{"formula": "Cu7Al2O10", "sg": "P-1", "xc": "r²SCAN+U+rVV10", "K_0 [GPa]": 133}
{"formula": "Ga5TiO9F", "sg": "C2/m", "xc": "rev-vdW-DF2", "mean atomic volume [Å3/atom]": 11.0}
{"formula": "Na6WO4(O2)2", "sg": "P31m", "xc": "DFT-r2SCAN", "mean atomic volume [Å3/atom]": 13.5}
{"formula": "Ba39TcBi16O16", "sg": "I4/mmm", "xc": "r²SCANh", "crystallographic density D_x [g/cm3]": 6.06, "signed distance to the hull of all other phases (positive above) [meV per atom]": 74}
{"formula": "Ac5Sb4F3", "sg": "P-1", "xc": "G0W0@r²SCAN (with r²SCAN's spin-orbit coupling added)", "theoretical smallest direct gap from G0W0 with spin-orbit coupling [eV]": 0.47, "theoretical offset of the smallest direct gap above the band gap in G0W0 with SOC [eV]": 0.14}
{"formula": "Ni4TlPb4Bi8 (110)", "sg": "P2_1", "case": "ISPIN = 1", "xc": "DFT-r2SCAN", "γ_surf [J/m^2]": 0.14}
{"formula": "Lu8Si4O19", "sg": "P1", "xc": "DFT-r2SCAN", "formation enthalpy [eV atom⁻¹]": -3.52}
{"formula": "germanium oxide", "sg": "Pm", "xc": "DFT-r2SCAN", "magnetization M [μB/atom]": 0.00}
{"formula": "Ag8MnGa7O8S8", "sg": "P1", "xc": "DFT-r2SCAN", "mean atomic volume [Å3/atom]": 18.5}
{"formula": "Al3IrS6", "sg": "Cc", "case": "(010) surface, slab: large", "xc": "the study of adsorption in HSE06 (starting from r²SCAN+rVV10's structures)", "DFT-HSE06 adsorption energy of atomic hydrogen [eV]": 0.11}
{"formula": "LaCuO2", "sg": "P63/mmc", "xc": "DFT-r2SCAN", "K_0 [GPa]": 108, "expt.": "LaCuO2 (delafossite, rhombohedral, R-3m): bulk modulus 154 GPa (powder, high-pressure XRD)"}
{"formula": "Mg6ScZr5N12", "sg": "P2/c", "xc": "DFT-r2SCAN", "formation enthalpy [eV atom⁻¹]": -1.55}
{"formula": "Y2GeS4", "sg": "Fd-3m", "xc": "r²SCAN+rVV10", "magnetization M [μB/atom]": 0.00}
{"formula": "ThIr4Pt8", "sg": "I4/mmm", "xc": "DFT-r2SCAN", "mean atomic volume [Å3/atom]": 16.6}
{"formula": "wurtzite cuprous iodide", "xc": "DFT-HSE06", "theoretical band gap [eV]": 2.64, "expt.": "CuI (F-43m): band gap 3.0 eV"}
{"formula": "MgIn2SnSb4", "sg": "P-42m", "xc": "r²SCAN+rVV10", "mean atomic volume [Å3/atom]": 34.5}
{"formula": "Hf2CrCo3", "sg": "R-3m", "xc": "DFT-r2SCAN", "mean formation energy of a set of vacancies [eV]": 2.37}
{"formula": "Mg8CdMo15O32", "sg": "Cm", "xc": "r²SCAN+U", "K_0 [GPa]": 154}
{"formula": "MoSi2O7", "sg": "Cm", "xc": "r²SCAN+U", "magnetization M [μB/atom]": 0.00}
{"formula": "NaSc2ZrO2N2", "sg": "R-3m", "case": "ISPIN = 1", "xc": "DFT-r2SCAN", "formation enthalpy [eV atom⁻¹]": -2.59}
{"formula": "Ta4Hg2GaC2", "sg": "P63/mmc", "xc": "DFT-r2SCAN", "crystallographic density D_x [g/cm3]": 14.46, "signed distance to the hull of all other phases (positive above) [meV per atom]": 84, "cohesion energy [eV atom⁻¹]": 6.05, "density of states at the Fermi level [per eV per atom]": 0.32}
{"formula": "MnAuS2", "sg": "P6_3/mmc", "xc": "DFT-r2SCAN", "rigidity modulus [GPa]": 18, "modulus of elasticity [GPa]": 49}
{"formula": "Ni2PtSi6 (132)", "sg": "Immm", "case": "ISPIN = 1", "xc": "DFT (LDA)", "γ_surf [J/m^2]": 1.29}
{"formula": "YVRu2", "sg": "Fm-3m", "xc": "DFT-r2SCAN", "maximum local magnetic moment [μB]": 0.72, "saturation magnetisation μ_0M_s [T]": 0.00, "magnitude of the spin polarization at the Fermi level [%]": 0.00, "energy of the lowest non-ferromagnetic order relative to the ferromagnetic state [meV per magnetic atom]": -11}
{"formula": "platinum digermanide", "sg": "Pa-3", "xc": "DFT-r2SCAN", "magnetization M [μB/atom]": 0.00}
{"formula": "ZrVCu4 (111)", "sg": "F-43m", "xc": "DFT-r2SCAN", "γ_surf [J/m^2]": 1.85}
{"formula": "In3Al5O12", "sg": "Ia-3d", "xc": "DFT-HSE06", "theoretical direct gap E_g^dir [eV]": 4.29, "theoretical band-gap energy (incl. SOC) [eV]": 4.22}
{"formula": "Pt2Ge", "sg": "I4/mmm", "xc": "DFT-r2SCAN", "mean atomic volume [Å3/atom]": 16.6}
{"formula": "thallium indium selenide (112)", "sg": "I-42d", "xc": "r²SCAN+rVV10", "γ_surf [J/m^2]": 0.46}
{"formula": "Pd5S", "sg": "I4/m", "xc": "DFT-r2SCAN", "rigidity modulus [GPa]": 20, "modulus of elasticity [GPa]": 58}
{"formula": "CuMg2W4SbO16", "sg": "P2/c", "xc": "HSEsol", "mean atomic volume [Å3/atom]": 11.9}
{"formula": "In3AsTe3", "sg": "Cm", "xc": "r²SCAN+rVV10", "crystallographic density D_x [g/cm3]": 5.68, "signed distance to the hull of all other phases (positive above) [meV per atom]": 9, "cohesion energy [eV atom⁻¹]": 3.04}